Heusler Co2FeIn (space group Fm-3m) / LAK / magnetization M 1.40 μ_B/atom